oxygen vacancy in amorphous gallium–zinc oxide (Ga:Zn atomic ratio 5:1) (174-atom model no. 7) was studied in r2SCAN (remark: a learned potential made the glass; not checked against measurements), where its mean energy over all O sites relative to the most stable form found, charge +2, each only locally relaxed equals 1.69 eV and its width (σ) of the energy distribution over all O sites, q = +2, each only locally relaxed equals 0.77 eV.
O-site vacancy in the amorphous phase of InGaZnO4 (168-atom model no. 8) was studied in r2SCAN (remark: a learned potential made the glass; not checked against measurements), where its mean energy over all O sites relative to the most stable form found, charge +2, each only locally relaxed equals 1.68 eV and its width (σ) of the energy distribution over all O sites, q = +2, each only locally relaxed equals 0.68 eV.
hydrogen interstitial (H_i) in amorphous In-Zn oxide with In:Zn = 1:5 (150-atom model no. 6) was studied in r2SCAN (remark: a learned potential made the glass; not checked against measurements), where its average site energy over all O sites, referenced to the lowest-energy configuration found, q = +1 equals 0.62 eV and its standard deviation of the O-site energies, all sites, +1 charge state equals 0.31 eV.
Within r2SCAN, hydrogen interstitial (H_i) in amorphous Ga-Zn oxide with Ga:Zn = 1:2 (156-atom model no. 2) (remark: a learned potential made the glass; not checked against measurements) is found to have an average site energy over all O sites, referenced to the lowest-energy configuration found, q = +1 of 1.17 eV and a standard deviation of the O-site energies, all sites, +1 charge state of 0.42 eV.
oxygen vacancy in amorphous indium–zinc oxide (In:Zn atomic ratio 1:3) (153-atom model no. 6) was studied in r2SCAN (remark: a learned potential made the glass; not checked against measurements), where its mean energy over all O sites relative to the most stable form found, charge +2, each only locally relaxed equals 1.80 eV and its width (σ) of the energy distribution over all O sites, q = +2, each only locally relaxed equals 0.68 eV.
Within r2SCAN, oxygen vacancy in amorphous indium–zinc oxide (In:Zn atomic ratio 1:2) (156-atom model no. 3) (remark: a learned potential made the glass; not checked against measurements) is found to have a mean energy over all O sites relative to the most stable form found, charge +2, each only locally relaxed of 1.46 eV and a width (σ) of the energy distribution over all O sites, q = +2, each only locally relaxed of 0.63 eV.
Within r2SCAN, oxygen vacancy in amorphous gallium–zinc oxide (Ga:Zn atomic ratio 1:5) (150-atom model no. 2) (remark: a learned potential made the glass; not checked against measurements) is found to have a mean energy over all O sites relative to the most stable form found, charge +2, each only locally relaxed of 1.94 eV and a width (σ) of the energy distribution over all O sites, q = +2, each only locally relaxed of 0.72 eV.
V_O in amorphous In-Ga-Zn-O (In:Ga:Zn = 1:4:1 at. ratio) (174-atom model no. 4) was studied in r2SCAN (remark: a learned potential made the glass; not checked against measurements), where its mean energy over all O sites relative to the most stable form found, charge +2, each only locally relaxed equals 1.65 eV and its width (σ) of the energy distribution over all O sites, q = +2, each only locally relaxed equals 0.80 eV.
Within r2SCAN, V_O in amorphous In-Ga-Zn-O (In:Ga:Zn = 1:2:1 at. ratio) (171-atom model no. 2) (remark: a learned potential made the glass; not checked against measurements) is found to have a mean energy over all O sites relative to the most stable form found, charge +2, each only locally relaxed of 1.74 eV and a width (σ) of the energy distribution over all O sites, q = +2, each only locally relaxed of 0.87 eV.
amorphous indium gallium zinc oxide (In:Ga:Zn = 10:1:1 in atomic ratio) with interstitial hydrogen (177-atom model no. 2) was studied in r2SCAN (remark: a learned potential made the glass; not checked against measurements), where its average site energy over all O sites, referenced to the lowest-energy configuration found, q = +1 equals 0.97 eV and its standard deviation of the O-site energies, all sites, +1 charge state equals 0.41 eV.
amorphous indium gallium zinc oxide (In:Ga:Zn = 3:1:2 in atomic ratio) with interstitial hydrogen (168-atom model no. 1) was studied in r2SCAN (remark: a learned potential made the glass; not checked against measurements), where its average site energy over all O sites, referenced to the lowest-energy configuration found, q = +1 equals 0.84 eV and its standard deviation of the O-site energies, all sites, +1 charge state equals 0.35 eV.
V_O in amorphous In-Ga-Zn-O (In:Ga:Zn = 2:1:1 at. ratio) (171-atom model no. 6) was studied in r2SCAN (remark: a learned potential made the glass; not checked against measurements), where its mean energy over all O sites relative to the most stable form found, charge +2, each only locally relaxed equals 1.30 eV and its width (σ) of the energy distribution over all O sites, q = +2, each only locally relaxed equals 0.71 eV.